DFT results

vdW-DF2 run on acetylacetone (enol) adsorbed on bare WC(0001), ending in W, coverage 1.14 per nm², intact finished: minimum O-W distance between adsorbate O and surface W = 2.17 Å